Calculated properties

| Formula | Symmetry | Case | Theory | Remark | Result |
|---|---|---|---|---|---|
| FeCu2GeS4 | I-42m, tetragonal | point defect Fe_Ge (q = 0), supercell size: 32 atoms | DFT-r2SCAN | not the ground state | DOS within ~0.4 eV of EF 0.264 states/eV per atom; spin polarization ratio near the Fermi energy -14.57 %; total magnetic moment per cell 20.26 μ_B; maximum site-projected spin moment 3.515 μ_B |
| ordered Zr0.75Ti0.25 | Imm2, orthorhombic | - | WC | - | DOS within ~0.4 eV of EF 1.257 states/eV per atom |
| VYAs4 | Pmn21, orthorhombic | - | DFT (LDA) | - | DOS within ~0.4 eV of EF 0.360 states/eV per atom |
| iron tellurate | P42/mnm, tetragonal | point defect Se_Te, 1 in every 4 substituted | DFT-r2SCAN | not the ground state | DOS within ~0.4 eV of EF 0.071 states/eV per atom; spin polarization ratio near the Fermi energy 3.08 %; total magnetic moment per cell 40 μ_B; maximum site-projected spin moment 3.964 μ_B |
| Ti2ZrNbSi4 | Pm, monoclinic | point defect Ge_Si (site 1 of 4), 12.5% Ge-doped | DFT-PBE | - | DOS within ~0.4 eV of EF 0.454 states/eV per atom |
| ordered Ba0.75Ca0.25 | P63/mmc, hexagonal | - | DFT-PBE | - | DOS within ~0.4 eV of EF 1.745 states/eV per atom |
| niobium indium carbide MAX phase | P63/mmc, hexagonal | point defect C_In (q = 0), supercell size: 32 atoms | DFT-PBE | - | DOS within ~0.4 eV of EF 0.466 states/eV per atom |
| NiMnPtPdCo2Fe2 | R3m, rhombohedral | - | r²SCAN+rVV10 | - | DOS within ~0.4 eV of EF 0.787 states/eV per atom; spin polarization ratio near the Fermi energy -59.88 %; maximum site-projected spin moment 3.631 μ_B |
| In3YN4 | Pm-3m, cubic | - | DFT (LDA) | doubtful: the average over energy may be far from the value at the Fermi level itself, and can even change the other way | DOS within ~0.4 eV of EF 0.244 states/eV per atom |
| WCrN2 | Pmm2, orthorhombic | - | DFT-PBE | - | DOS within ~0.4 eV of EF 0.636 states/eV per atom |
| NbTiSr2O6 | Fm-3m, cubic | point defect V_Sr (q = 0), supercell size: 30 atoms | DFT-PBEsol | - | DOS within ~0.4 eV of EF 0.129 states/eV per atom |
| IrTi2ZrHf4Si8 | Pm, monoclinic | - | DFT-r2SCAN | - | DOS within ~0.4 eV of EF 0.401 states/eV per atom |